Calculated properties

1. Ta3WC3 (space group R3m), (11-20) surface, 6.1 Å film: r2SCAN meta-GGA mean distance to the nearest neighbour 2.078 Å, distance between the film's outermost nuclei 4.656 Å, shortest distance between two atoms 2.020 Å
2. Ti4IrCo (space group P4/mmm), (110) surface, 8.5 Å film: r2SCAN meta-GGA mean distance to the nearest neighbour 2.528 Å, distance between the film's outermost nuclei 6.541 Å, shortest distance between two atoms 2.471 Å
3. Ge8S3Se3Te2 (space group Cm), sheet, 1 layer: r2SCAN+rVV10 mean distance to the nearest neighbour 2.510 Å, height between the outermost atoms 8.206 Å, lattice constant a 7.591 Å, lattice constant b 9.276 Å
4. Cd4HgS5 (space group Imm2, no. 44), (100) surface, film thickness 8.3 Å: HSE06 hybrid DFT mean distance to the nearest neighbour 2.487 Å, distance between the film's outermost nuclei 6.652 Å, shortest distance between two atoms 2.466 Å